Simulation summary

MoW (space group Cmm2), +2% biaxial strain in the (001) plane
functional: r²SCAN+rVV10
density of states within about 0.2 eV of the Fermi level: 0.499 states/eV per atom

GaFe5 (space group C2/m), spins ferromagnetic
functional: LDA
density of states within about 0.2 eV of the Fermi level: 0.949 states/eV per atom
spin polarisation near the Fermi level: 1.72 %
largest spin moment on one atom: 2.078 μB

Ba3Au4In2 (space group C2/m), -1.6% uniaxial strain along [010]
functional: r2SCAN
density of states within about 0.2 eV of the Fermi level: 0.603 states/eV per atom
energy relative to the unstrained cell: 0.625 meV/atom
uniaxial stress, positive in tension: -0.365 GPa

Pb4S3 (space group R-3m)
functional: PBEsol
density of states within about 0.2 eV of the Fermi level: 0.308 states/eV per atom
shear modulus (Hill average): 16.61 GPa
Young's modulus (Hill average): 44.78 GPa
elastic constant C11: 66.73 GPa
elastic constant C12: 30.55 GPa
elastic constant C13: 44.73 GPa